Computed values

Compound & Symmetry & System & Functional & Result \\
\hline
intermetallic TiTa$_2$Mo$_5$ & I4/mmm, No. 139 & Ti$_{Ta}^{0}$, 32-atom cell & r2SCAN meta-GGA & density of states within about 0.4 eV of the Fermi level 0.861 states/eV per atom \\
HfZrAu2Ge4 & P4mm & Al substituting for Ge (next to 4 Au and 4 Hf), 1 in 16 & r2SCAN+SOC & density of states within about 0.4 eV of the Fermi level 0.399 states/eV per atom \\
intermetallic ScTiIrNi & F$\bar{4}$3m, No. 216 & Pt$_{Ni}$, 1 in 8 & optB88-vdW & density of states within about 0.4 eV of the Fermi level 0.910 states/eV per atom \\
HfMoN & P3m1 & neutral Hf vacancy, 27-atom cell & r2SCAN meta-GGA & density of states within about 0.4 eV of the Fermi level 0.450 states/eV per atom \\
intermetallic Sr$_2$FePtSn$_6$ & Amm2, No. 38 & - & DFT (PBEsol) & density of states within about 0.4 eV of the Fermi level 0.529 states/eV per atom; energy of mixing from SrFeSn3 and SrPtSn3 in the I4mm structure -6.049 meV/atom \\
Hf$_3$Ti$_2$C$_3$N$_2$ & R3m, No. 160 & - & r2SCAN+SOC & density of states within about 0.4 eV of the Fermi level 0.242 states/eV per atom \\
zirconium molybdenum nitride (Zr$_2$MoN$_3$) & C2/m, No. 12 & V$_{N}^{0}$ (site 2 of 4), 36-atom cell & HSE12s & density of states within about 0.4 eV of the Fermi level 0.243 states/eV per atom \\
Ti2Ru3Ga & P-3m1 & neutral Ru vacancy (next to 3 Ga and 5 Ti), 36-atom cell & r2SCAN meta-GGA & density of states within about 0.4 eV of the Fermi level 0.555 states/eV per atom \\
titanium selenide (Ti$_3$Se$_4$) & P6$_3$/m, No. 176 & Ge$_{Ti}$, 1 in 12 & HSE12 & density of states within about 0.4 eV of the Fermi level 0.286 states/eV per atom \\
cobalt aluminum silicide (Co$_2$Al$_2$Si) & P$\bar{3}$m1, No. 164 & Pb$_{Al}$, 1 in 12 & HSE06 hybrid DFT & density of states within about 0.4 eV of the Fermi level 0.406 states/eV per atom \\
intermetallic Ti$_6$ZnBi & P$\bar{6}$m2, No. 187 & V$_{Ti}^{0}$ (site 2 of 2), 24-atom cell & DFT (PBEsol) & density of states within about 0.4 eV of the Fermi level 1.231 states/eV per atom \\
D019 Ir$_3$W & - & Ti$_{Ir}$, 1 in 18 & r2SCAN+D3(BJ)-ATM & density of states within about 0.4 eV of the Fermi level 0.608 states/eV per atom \\